Computed values

When an O atom (neighbours Ga at 1.89 Å (which has 4 O), Ga at 1.89 Å (4 O), In at 2.27 Å (5 O), In at 2.47 Å (6 O)) in amorphous InGaO_x (In/Ga = 2/1) (defect-free, melt-quenched sample 1, broadened by 1 eV, energy scale aligned to the experimental peak of ZnO) is calculated with r²SCAN with a full core hole (remark: such values missed their lab check; a learned potential made the glass), the onset energy of the oxygen K-edge NEXAFS spectrum at the 0.25 Mb level is 532.78 eV, the O K-edge XAS intensity-weighted average energy (IWAE, 528–548 eV) is 538.14 eV, the O K-edge XAS peak position (1st of 3 peaks) is 534.5 eV, the hν at the 2nd of 3 O K-edge absorption maxima is 536.7 eV and the energy position of peak 3 of 3 in the O K-edge absorption spectrum is 544.5 eV. We ran r²SCAN with half a core hole on an O atom (neighbours Ga at 1.80 Å (which has 4 O), Ga at 1.94 Å (4 O), Zn at 1.97 Å (5 O)) in amorphous phase of In-Ga-Zn-O with 1:4:1 cation stoichiometry (defect-free, melt-quenched sample 2, broadened by 1 eV, energy scale aligned to the experimental peak of ZnO) (remark: such values missed their lab check; a learned potential made the glass) and found that its onset energy of the oxygen K-edge NEXAFS spectrum at the 0.25 Mb level is 532.54 eV, its O K-edge XAS intensity-weighted average energy (IWAE, 528–548 eV) is 539.47 eV, its O K-edge XAS peak position (1st of 3 peaks) is 534.6 eV, its hν at the 2nd of 3 O K-edge absorption maxima is 536.3 eV and its energy position of peak 3 of 3 in the O K-edge absorption spectrum is 540.1 eV. We ran LAK with a full core hole on r²SCAN geometries on an O atom (neighbours Zn at 1.94 Å (which has 4 O), Zn at 1.95 Å (4 O), Zn at 1.96 Å (4 O), In at 2.12 Å (6 O)) in amorphous InZnO_x (In/Zn = 1/2) (defect-free, melt-quenched sample 1, broadened by 1 eV, energy scale aligned to the experimental peak of ZnO) (remark: such values missed their lab check; a learned potential made the glass) and found that its onset energy of the oxygen K-edge NEXAFS spectrum at the 0.25 Mb level is 532.12 eV, its O K-edge XAS intensity-weighted average energy (IWAE, 528–548 eV) is 539.00 eV, its O K-edge XAS peak position (1st of 3 peaks) is 534.0 eV, its hν at the 2nd of 3 O K-edge absorption maxima is 539.4 eV and its energy position of peak 3 of 3 in the O K-edge absorption spectrum is 545.7 eV. We ran r²SCAN with half a core hole on an O atom (neighbours Zn at 1.89 Å (which has 3 O), Ga at 1.91 Å (5 O), Ga at 1.94 Å (6 O)) in amorphous GaZnO_x (Ga/Zn = 5/1) (defect-free, melt-quenched sample 6, broadened by 1 eV, energy scale aligned to the experimental peak of ZnO) (remark: such values missed their lab check; a learned potential made the glass) and found that its onset energy of the oxygen K-edge NEXAFS spectrum at the 0.25 Mb level is 532.20 eV, its O K-edge XAS intensity-weighted average energy (IWAE, 528–548 eV) is 539.33 eV, its O K-edge XAS peak position (1st of 3 peaks) is 534.1 eV, its hν at the 2nd of 3 O K-edge absorption maxima is 537.0 eV and its energy position of peak 3 of 3 in the O K-edge absorption spectrum is 541.3 eV. We ran r²SCAN with half a core hole on an O atom (neighbours Ga at 1.96 Å (which has 4 O), Zn at 2.01 Å (4 O), Zn at 2.09 Å (4 O), In at 2.14 Å (5 O)) in amorphous In-Ga-Zn oxide (In:Ga:Zn = 2:2:1) (defect-free, quenched sample 5, 1 eV broadening, energy scale calibrated to ZnO's measured peak) (remark: such values missed their lab check; a learned potential made the glass) and found that its onset energy of the oxygen K-edge NEXAFS spectrum at the 0.25 Mb level is 532.47 eV, its O K-edge XAS intensity-weighted average energy (IWAE, 528–548 eV) is 538.45 eV, its O K-edge XAS peak position (1st of 3 peaks) is 535.0 eV, its hν at the 2nd of 3 O K-edge absorption maxima is 537.6 eV and its energy position of peak 3 of 3 in the O K-edge absorption spectrum is 543.6 eV. We ran r²SCAN with half a core hole on an O atom (of a hydroxyl; neighbours Ga at 2.04 Å (which has 5 O), In at 2.22 Å (6 O), In at 2.41 Å (6 O); H at 0.972 Å; 0.97 Å from the defect) at interstitial H (charge +1; as a hydroxyl; nearest metals Ga at 2.5 Å, In at 2.6 Å, In at 2.8 Å, In at 3.1 Å and In at 3.3 Å) in amorphous In-Ga-Zn oxide (In:Ga:Zn = 3:2:1) (1 eV broadening, energy scale calibrated to ZnO's measured peak) (remark: such values missed their lab check; a learned potential made the glass) and found that its onset energy of the oxygen K-edge NEXAFS spectrum at the 0.25 Mb level is 533.77 eV, its O K-edge XAS intensity-weighted average energy (IWAE, 528–548 eV) is 539.93 eV, its O K-edge XAS peak position (1st of 3 peaks) is 536.2 eV, its hν at the 2nd of 3 O K-edge absorption maxima is 539.4 eV and its energy position of peak 3 of 3 in the O K-edge absorption spectrum is 541.5 eV. We ran LAK with a full core hole on r²SCAN geometries on an O atom (neighbours Zn at 1.97 Å (which has 4 O), Zn at 1.99 Å (4 O), In at 2.14 Å (6 O), In at 2.21 Å (5 O)) in amorphous phase of In-Ga-Zn-O with 3:1:2 cation stoichiometry (defect-free, melt-quenched sample 5, broadened by 1 eV, energy scale aligned to the experimental peak of ZnO) (remark: such values missed their lab check; a learned potential made the glass) and found that its onset energy of the oxygen K-edge NEXAFS spectrum at the 0.25 Mb level is 532.15 eV, its O K-edge XAS intensity-weighted average energy (IWAE, 528–548 eV) is 538.19 eV, its O K-edge XAS peak position (1st of 2 peaks) is 533.9 eV and its hν at the 2nd of 2 O K-edge absorption maxima is 537.0 eV. When an O atom (neighbours In at 2.09 Å (which has 4 O), In at 2.15 Å (6 O), In at 2.16 Å (3 O); 2.3 Å from the defect) at an O vacancy (charge 0; the missing O was bonded to 2 In and 2 Zn; nearest metals In at 1.7 Å, Zn at 2.2 Å, In at 2.4 Å, Zn at 2.6 Å and Zn at 3.3 Å) in amorphous InZnO_x (In/Zn = 2/1) (1 eV smearing, energy calibration from the experimental ZnO peak position) is calculated with r²SCAN with a full core hole (remark: such values missed their lab check; a learned potential made the glass), the onset energy of the oxygen K-edge NEXAFS spectrum at the 0.25 Mb level is 530.57 eV, the O K-edge XAS intensity-weighted average energy (IWAE, 528–548 eV) is 538.12 eV, the O K-edge XAS peak position (1st of 4 peaks) is 533.1 eV, the hν at the 2nd of 4 O K-edge absorption maxima is 537.1 eV, the energy position of peak 3 of 4 in the O K-edge absorption spectrum is 540.9 eV and the O K-edge XANES peak energy (peak 4 of 4) is 544.8 eV.